Computed values

fluorite-type PtSn2, Au_Pt, site fraction 1/8
functional: r2SCAN+rVV10
ΔE_sub: 1.4 eV

Ge5SSe3Te (R3m), Ga_Ge (next to 3 S), site fraction 1/20
functional: optB86b-vdW
remark: doubtful: it includes the strain energy of another functional's geometry
ΔE_sub: 0.0 eV

BaIrIn4 (Pmma), Hg_In (next to 2 Ir), site fraction 1/16
functional: DFT-LDA
remark: doubtful: it includes the strain energy of another functional's geometry
ΔE_sub: 0.3 eV

MgCdZnSe3 (P3m1), As_Se (next to 1 Cd and 3 Mg), site fraction 1/12
functional: DFT (PBEsol)
ΔE_sub: 2.6 eV

CoPd3Si4 (Pm), Bi_Si (site 4 of 4), site fraction 1/16
functional: TM
remark: doubtful: it includes the strain energy of another functional's geometry
ΔE_sub: 2.3 eV

Zr2Ta2MoC5 (Cm), P substituting for C (next to 6 Ta), 1 in 15
functional: hybrid DFT (HSE06)
ΔE_sub: 1.3 eV

TaMoIr2 (P4/mmm), Mn_Ir, site fraction 1/16
functional: MACE-MPA-0 (machine-learned potential)
ΔE_sub: 1.1 eV

Mn5Si3-type Y5Si3, Pd_Si, site fraction 1/12
functional: DFT (PBEsol)
ΔE_sub: 0.7 eV

Mo3VS4Se4 (Imm2), Fe substituting for Mo (next to 4 S and 2 Se), 1 in 6
functional: hybrid DFT (HSE06)
remark: doubtful: it includes the strain energy of another functional's geometry
ΔE_sub: 2.3 eV

CaYRhPd (F-43m), Li_Pd, site fraction 1/8
functional: hybrid DFT (HSE06)
remark: doubtful: it includes the strain energy of another functional's geometry
ΔE_sub: 1.5 eV

Cd2B2O5 (P-1), Hg_B (site 1 of 2), site fraction 1/8
functional: DFT (PBEsol)
ΔE_sub: 7.4 eV

Mg2La (P6_3/mmc), Pb_Mg (site 1 of 2), site fraction 1/24
functional: r2SCAN+SOC
remark: doubtful: it includes the strain energy of another functional's geometry
ΔE_sub: -1.1 eV

ZrAg5 (C2/m), Au_Ag (next to 12 Ag), site fraction 1/30
functional: r2SCAN+SOC
remark: doubtful: it includes the strain energy of another functional's geometry
ΔE_sub: -0.1 eV

AgNCO (P2_1/m), Ge_N, site fraction 1/8
functional: HSE06+D3(BJ)
remark: doubtful: it includes the strain energy of another functional's geometry
ΔE_sub: 2.7 eV

Cu2Ga2SeTe3 (C2), Zn_Ga, site fraction 1/8
functional: SevenNet-0 (machine-learned potential)
ΔE_sub: -0.1 eV

TaRh2Zn (I4/mmm), Hg_Zn, site fraction 1/8
functional: DFT (r2SCAN)
ΔE_sub: 1.4 eV

Mg4IrPtAl2 (P-6m2), Zn_Pt, site fraction 1/4
functional: PET-MAD-S 1.6 (machine-learned potential)
ΔE_sub: 2.6 eV

Sr2GeS4 (P2_1/m), Ca_Sr (site 2 of 2), site fraction 1/8
functional: DFT (r2SCAN)
ΔE_sub: 0.5 eV

AlB2-type YSi2, Sb_Si, site fraction 1/24
functional: PET-MAD-S 1.6 (machine-learned potential)
ΔE_sub: 1.0 eV

Y2Cu3Zn4Al (P-4m2), Ga_Al, site fraction 1/4
functional: r2SCAN+SOC
remark: doubtful: it includes the strain energy of another functional's geometry
ΔE_sub: -0.1 eV

PtAuCuIn (I-4m2), Mn_Pt, site fraction 1/8
functional: DFT (r2SCAN)
ΔE_sub: 0.7 eV

Sn2PtS2Se4 (P3m1), As substituting for S (next to 3 Pt), 1 in 8
functional: DFT-LDA
remark: doubtful: it includes the strain energy of another functional's geometry
ΔE_sub: 0.5 eV

MgCdZn2O4 (Cmmm), N_O (next to 2 Cd, 2 Mg and 2 Zn), site fraction 1/16
functional: SevenNet-l3i5 (machine-learned potential)
ΔE_sub: 4.4 eV

PdSe2 (Pa-3), Re_Pd, site fraction 1/8
functional: DFT-LDA
remark: doubtful: it includes the strain energy of another functional's geometry
ΔE_sub: 0.1 eV

ilmenite-type LiNbO3 (R-3), vanadium-for-Nb substitution, site fraction 1/8
functional: hybrid DFT (HSE06)
ΔE_sub: 1.4 eV

2H-ScCuO2 (P63/mmc), Si substituting for O, 1 in 16
functional: DFT (PBEsol)
ΔE_sub: 6.8 eV

Zr2In9 (P-3m1), Nb substituting for Zr, 1 in 6
functional: vdW-DF2
remark: doubtful: it includes the strain energy of another functional's geometry
ΔE_sub: 1.1 eV

WFeCo2 (P4/mmm), Zn_Fe, site fraction 1/8
functional: DFT (r2SCAN)
ΔE_sub: 0.2 eV

Ti4NiCu (P4/mmm), Mn_Ni, site fraction 1/4
functional: DFT (PBEsol)
ΔE_sub: 0.4 eV

AgP2BiS6 (P-1), Se substituting for S (site 2 of 6), 1 in 24
functional: TM
remark: doubtful: it includes the strain energy of another functional's geometry
ΔE_sub: 0.3 eV

MgCd3Zn2O6 (Pm), In substituting for Mg, 1 in 4
functional: hybrid DFT (HSE06)
ΔE_sub: 2.4 eV

stannite Cu2CdSnSe4 (I-42m), Ta substituting for Sn, 1 in 4
functional: DFT (PBEsol)
ΔE_sub: 0.4 eV